Calculated properties

When a neutral indium monovacancy in ordered InTe$_{0.5}$Se$_{0.5}$ [R-3m, no. 166] (cell size N$_{atoms}$ = 28) is calculated with rVV10, the density of states N(E) averaged over approximately E$_{F}$ ± 0.4 eV is 0.418 states/eV per atom.
When the (11-20) surface of CdHgSSe [P3m1] (4.2 Å film) is calculated with HSEsol, the electron affinity χ is 3.7 eV.
When Zr2Sc16As6P9S3 [P1] (close pair) is calculated with HSE06, the density of states N(E) averaged over approximately E$_{F}$ ± 0.4 eV is 0.205 states/eV per atom.
We ran r2SCAN on neutral antisite copper on the yttrium sublattice in CuPt$_{3}$Y$_{2}$Ge$_{4}$ [P-4m2, no. 115] (vs. pure elements, 30 atoms/cell) and found that its ΔE$_{f}$ is 4.5 eV.
We ran WC on the (101) Al$_{2}$Ca$_{3}$O$_{6}$ surface [I4/mmm, no. 139] (10.8 Å thick film) (remark: doubtful: it includes the strain energy of another functional's geometry) and found that its surface energy γ is 1.1 J m-2.
When a neutral rhodium monovacancy in CoRhTi$_{4}$ [P4/mmm, no. 123] (cell size N$_{atoms}$ = 24) is calculated with PBEsol, the mean outward NN displacement Δr around the defect is -0.055 Å and the maximum displacement of a host atom from its unrelaxed position is 0.082 Å.
When a sheet of TiSe$_{2}$ [R-3m, no. 166] (2 ML) is calculated with LDA (VWN), the density of states N(E) averaged over approximately E$_{F}$ ± 0.2 eV is 0.305 states/eV per atom.
We ran r2SCAN on a titanium atom occupying a vanadium lattice site in AlV$_{2}$C MAX phase (substituted fraction x = 1/16) and found that its a is 2.890 Å, its lattice parameter c is 13.17 Å, its doped-site bond distance d$_{avg}$, averaged over the 3 nearest neighbours is 2.072 Å and its relative variation of the volume per atom is 0.892 %.
When the (110) VLiSi$_{2}$O$_{6}$ surface [C2/c, no. 15] (12.5 Å thick film) is calculated with HISS, the computed band gap is 3.9 eV.
We ran r2SCAN on a neutral arsenic monovacancy (next to 4 Ga and 2 In) in Ga$_{3}$In$_{4}$As$_{2}$Sb$_{5}$ [P1, no. 1] (cell size N$_{atoms}$ = 28) and found that its density of states N(E) averaged over approximately E$_{F}$ ± 0.4 eV is 0.419 states/eV per atom.
When a neutral sulfur monovacancy (site 9 of 9) in a sheet of Sn$_{4}$HfS$_{9}$Se (cell size N$_{atoms}$ = 30) is calculated with HSE06, the electron affinity χ is 5.0 eV.
We ran LDA on the (010) CrCu$_{2}$Na$_{2}$Te$_{4}$ surface [C2/m, no. 12] (4.0 Å thick film) and found that its density of states N(E) averaged over approximately E$_{F}$ ± 0.2 eV is 0.321 states/eV per atom, its spin polarisation in the vicinity of the Fermi level is 96.77 % and its maximum local spin moment is 2.864 μ_B.
When the (110) surface of Ca2LaCu4Ga2 [C2/m] (7.8 Å film) is calculated with r2SCAN+SOC, the density of states N(E) averaged over approximately E$_{F}$ ± 0.2 eV is 0.622 states/eV per atom.
We ran r2SCAN on a neutral barium monovacancy in double perovskite IrLuBa$_{2}$O$_{6}$ (cell size N$_{atoms}$ = 30) and found that its density of states N(E) averaged over approximately E$_{F}$ ± 0.4 eV is 0.204 states/eV per atom, its spin polarisation in the vicinity of the Fermi level is -77.77 %, its total spin moment per cell is 8 μ_B and its maximum local spin moment is 1.195 μ_B.
When a neutral copper interstitial in InCuTe$_{2}$ [Pmn2$_{1}$, no. 31] (cell size N$_{atoms}$ = 32) is calculated with PBEsol, the computed highest occupied to lowest unoccupied eigenvalue gap is 0.000 eV.
We ran r2SCAN on a neutral indium monovacancy in In$_{2}$Ca$_{2}$SrGe [Cmcm, no. 63] (cell size N$_{atoms}$ = 36) and found that its maximum displacement of a host atom from its unrelaxed position is 0.210 Å.